Calculated properties

Compound  Symmetry  Method  Electronic permittivity by r2SCAN
Bi3SbS6  P21/m  r2SCAN  11.48
Ba3SiO5  I4/mcm  r2SCAN  3.55
triclinic Al2Ga4O9  P-1, no. 2  r2SCAN  3.48
triclinic Lu4O12Zr3  P-1, no. 2  r2SCAN  4.29
GaSe2  P-1  r2SCAN  6.82
orthorhombic perovskite cadmium hafnate  -  r2SCAN  4.70
monoclinic phosphorus  C2/m, no. 12  r2SCAN  4.64
monoclinic OsPS  P2_1/c, no. 14  r2SCAN  15.07
tetragonal HgRb2SnTe4  I-42m, no. 121  r2SCAN  7.05
rhombohedral sodium cyanate  R3m, no. 160  r2SCAN  2.14
tetragonal SrTe2  I4/mcm, no. 140  r2SCAN  8.21
tetragonal strontium gallium tantalate  I4/m, no. 87  r2SCAN  4.17
tetragonal Al2SSi  I-42d, no. 122  r2SCAN  8.70
triclinic P2PtSi3  P1, no. 1  r2SCAN  16.34
hexagonal LiO2Ta  P6_3/mmc, no. 194  r2SCAN  7.37
monoclinic AgNa5O4  C2/m, no. 12  r2SCAN  3.55
PKU-5 (Al4B6O15)  -  r2SCAN  2.58
tetragonal Al2GeMgN4  I-42m, no. 121  r2SCAN  4.49
MgCN2  R-3m  r2SCAN  3.21
monoclinic strontium gallate  C2, no. 5  r2SCAN  3.18
monoclinic LiO3PbRb  P2_1/m, no. 11  r2SCAN  3.70
tetragonal AIS  -  r2SCAN  6.61
tetragonal As4BeSn2Zn  I-4, no. 82  r2SCAN  12.40
orthorhombic In2O5Pb  Cmcm, no. 63  r2SCAN  4.75
Cu2HgGeSeS3  Cm  r2SCAN  11.71
orthorhombic bismuth metasilicate  Cmc2_1, no. 36  r2SCAN  4.55
RuAsP  P2/m  r2SCAN  18.57
tetragonal F2Sr2Te  I4/mmm, no. 139  r2SCAN  4.13